{"compound": "the reaction CH3C(CH2)CH3* → CH3C(CH)CH3* + H* on Al-terminated γ-TiAl(110)", "method": "RPBE//rev-vdW-DF2", "intrinsic activation energy of the surface step, from the adsorbed reactant [eV]": 1.28, "apparent activation barrier, referenced to the gas-phase reactant [eV]": 1.37}
{"compound": "surface step Al(acac)I2(ads) → Al(acac)I(ads) + I(ads) on CoAl(110) (Al/Co termination)", "system": "acac: acetylacetonate", "method": "r²SCAN+rVV10//rev-vdW-DF2", "remark": "the same calculation in rev-vdW-DF2 missed its lab check; an adsorbate has partly split; the barrier may be far too high, as the path may not begin at the reactant's lowest pose; the slab's lower magnetic state isn't used", "intrinsic activation energy of the surface step, from the adsorbed reactant [eV]": 1.05}
{"compound": "MoO2(NH)* → MoO(NH)* + O* on the Mo/N-terminated β-Mo2N(001) surface", "method": "rev-vdW-DF2", "remark": "this method missed its lab check; the saddle has no imaginary mode on a rigid slab", "intrinsic activation energy of the surface step, from the adsorbed reactant [eV]": 0.93}
{"compound": "the reaction cyclo[CH2CH2CH2CH2CH]* → cyclo[CH2CH2CH2CHCH]* + H* on Si-terminated hexagonal MoSi2(10-11)", "method": "RPBE//rev-vdW-DF2", "intrinsic activation energy of the surface step, from the adsorbed reactant [eV]": 1.62}
{"compound": "cyclo[CCH(O)CH2CH2CHCH]* → cyclo[CCH(O)CH2CHCHCH]* + H* on Ru(10-11)", "method": "optB88-vdW//rev-vdW-DF2", "remark": "the same calculation in rev-vdW-DF2 missed its lab check", "intrinsic activation energy of the surface step, from the adsorbed reactant [eV]": 0.38}
{"compound": "Al(N(CH3)2)(CH3)* decomposition to Al(N(CH3)2)* and CH3* on aluminum-terminated Al3Ti(110)", "method": "rev-vdW-DF2", "remark": "this method missed its lab check", "intrinsic activation energy of the surface step, from the adsorbed reactant [eV]": 1.17}
{"compound": "splitting of MoO2(C2H4)F* into co-products MoO2F* and C2H4* on the (110) face of molybdenum", "method": "r²SCAN+rVV10//rev-vdW-DF2", "remark": "the same calculation in rev-vdW-DF2 missed its lab check", "intrinsic activation energy of the surface step, from the adsorbed reactant [eV]": 0.57}
{"compound": "HCN(a) → CN(a) + H(a) on the Ni(111) facet", "method": "optB88-vdW//rev-vdW-DF2", "remark": "the same calculation in rev-vdW-DF2 missed its lab check", "intrinsic activation energy of the surface step, from the adsorbed reactant [eV]": 1.08, "apparent activation barrier, referenced to the gas-phase reactant [eV]": -0.47}
{"compound": "loss of one H atom from adsorbed TaHBr4 to the surface, forming TaBr4* and H*, on Al-terminated Al3Ta(110)", "method": "r²SCAN+rVV10//rev-vdW-DF2", "remark": "the same calculation in rev-vdW-DF2 missed its lab check", "intrinsic activation energy of the surface step, from the adsorbed reactant [eV]": 0.52}
{"compound": "the reaction Al(N(CH3)2)2Cl* → Al(N(CH3)2)Cl* + N(CH3)2* on Al/Rh-terminated RhAl(110)", "method": "optB88-vdW//rev-vdW-DF2", "remark": "the same calculation in rev-vdW-DF2 missed its lab check", "intrinsic activation energy of the surface step, from the adsorbed reactant [eV]": 0.73, "apparent activation barrier, referenced to the gas-phase reactant [eV]": -2.17}
{"compound": "the reaction SiH3I* → SiH3* + I* on Si-terminated C54-TiSi2(111) precovered with 15.4 Si per nm²", "system": "1.36 nm² cell", "method": "optB88-vdW//rev-vdW-DF2", "remark": "the same calculation in rev-vdW-DF2 missed its lab check on clean surfaces' barriers; the surface itself rearranges; the layer is metastable", "intrinsic activation energy of the surface step, from the adsorbed reactant [eV]": 0.49, "apparent activation barrier, referenced to the gas-phase reactant [eV]": -0.09}
{"compound": "the reaction CH2C(O)CHCC* → CCCHCO* + CH2* on Si-terminated CoSi2(111)", "method": "RPBE//rev-vdW-DF2", "intrinsic activation energy of the surface step, from the adsorbed reactant [eV]": 1.27}
{"compound": "reaction Ru(CH3C(CH2)C(CH2)CH2)* → Ru* + CH3C(CH2)C(CH2)CH2* on Ru/Si-terminated CsCl-type RuSi(110)", "method": "optB88-vdW//rev-vdW-DF2", "remark": "the same calculation in rev-vdW-DF2 missed its lab check; a much lower path may exist; DFT didn't follow the whole path", "intrinsic activation energy of the surface step, from the adsorbed reactant [eV]": 2.83}
{"compound": "I–Si bond cleavage in adsorbed SiI on Cu(111), leaving I* and Si*", "method": "optB88-vdW//rev-vdW-DF2", "remark": "the same calculation in rev-vdW-DF2 missed its lab check; the saddle is mainly another motion than the bond's breaking", "intrinsic activation energy of the surface step, from the adsorbed reactant [eV]": 0.19}
{"compound": "dissociation of adsorbed C2H5 into adsorbed CH3CH and H on the Al/Ni-terminated NiAl(110) surface", "method": "RPBE//rev-vdW-DF2", "intrinsic activation energy of the surface step, from the adsorbed reactant [eV]": 1.00}
{"compound": "IrF(ads) → Ir(ads) + F(ads) on mixed Al/Ir-terminated IrAl(110)", "method": "r²SCAN+rVV10//rev-vdW-DF2", "remark": "the same calculation in rev-vdW-DF2 missed its lab check", "intrinsic activation energy of the surface step, from the adsorbed reactant [eV]": 1.05}
{"compound": "the reaction Ir(CH2CHCH2)(CO)3* → Ir(CO)3* + CH2CHCH2* on Ir(211)", "method": "optB88-vdW//rev-vdW-DF2", "remark": "the same calculation in rev-vdW-DF2 missed its lab check; it probably has a faster way to split", "intrinsic activation energy of the surface step, from the adsorbed reactant [eV]": 0.23, "apparent activation barrier, referenced to the gas-phase reactant [eV]": -3.61}
{"compound": "reaction AlH(CH3)2* → Al(CH3)2* + H* on Al-terminated θ-CuAl2(001) precovered with 15.7 Al per nm²", "system": "periodic surface cell of 1.46 square nanometres", "method": "r²SCAN+rVV10//rev-vdW-DF2", "remark": "the same calculation in rev-vdW-DF2 missed its lab check on clean surfaces' barriers; the surface itself rearranges", "intrinsic activation energy of the surface step, from the adsorbed reactant [eV]": 0.36, "transition-state energy relative to the separately adsorbed products [eV]": 0.14, "apparent activation barrier, referenced to the gas-phase reactant [eV]": -1.25, "transition-state energy relative to that on the clean surface, both referenced to the gas phase [eV]": -0.15}
{"compound": "reaction TaCp2* → Ta(cyclo[CCHCHCHCH])(Cp)* + H* on Si-terminated TaSi2(10-12)", "method": "RPBE//rev-vdW-DF2", "remark": "the surface itself rearranges", "intrinsic activation energy of the surface step, from the adsorbed reactant [eV]": 0.55}
{"compound": "the reaction Ta((CH3)3CN)* → Ta(CH3C(CH2)(CH3)N)* + H* on N-terminated ε-TaN(10-11)", "method": "optB88-vdW//rev-vdW-DF2", "remark": "the same calculation in rev-vdW-DF2 missed its lab check", "intrinsic activation energy of the surface step, from the adsorbed reactant [eV]": 0.42}
{"compound": "the reaction SiO* → O* + Si* on Rh(211)", "method": "r²SCAN+rVV10//rev-vdW-DF2", "remark": "the same calculation in rev-vdW-DF2 missed its lab check; the slab's lower magnetic state isn't used", "intrinsic activation energy of the surface step, from the adsorbed reactant [eV]": 1.58, "apparent activation barrier, referenced to the gas-phase reactant [eV]": -3.03}
{"compound": "HCHO(a) → CH2(a) + O(a) on the W(110) facet", "method": "RPBE//rev-vdW-DF2", "intrinsic activation energy of the surface step, from the adsorbed reactant [eV]": 0.32, "apparent activation barrier, referenced to the gas-phase reactant [eV]": -1.35}
{"compound": "transfer of one I atom from adsorbed cyclo[CH(SiI)CHCHCHCH] to the surface, giving cyclo[CH(Si)CHCHCHCH]*, on the silicon-terminated (111) facet of NiSi2", "method": "optB88-vdW//rev-vdW-DF2", "remark": "the same calculation in rev-vdW-DF2 missed its lab check", "intrinsic activation energy of the surface step, from the adsorbed reactant [eV]": 0.15}
{"compound": "the reaction SiHOCH(CH2N(CH3)2)(CH3)* → SiOCH(CH2N(CH3)2)(CH3)* + H* on Ni/Si-terminated NiSi(010) (axes b < a < c)", "method": "rev-vdW-DF2", "remark": "this method missed its lab check; the surface itself rearranges; the barrier may be too low, as DFT didn't follow the whole path", "intrinsic activation energy of the surface step, from the adsorbed reactant [eV]": 0.63}
{"compound": "elementary step SiFI* → SiI* + F* on the Si-terminated (011) surface of PtSi (axes b < a < c)", "method": "RPBE//rev-vdW-DF2", "intrinsic activation energy of the surface step, from the adsorbed reactant [eV]": 0.70}
{"compound": "the reaction CH2C* → CH2* + C* on Co(0001)", "method": "r²SCAN+rVV10//rev-vdW-DF2", "remark": "the same calculation in rev-vdW-DF2 missed its lab check", "intrinsic activation energy of the surface step, from the adsorbed reactant [eV]": 1.60}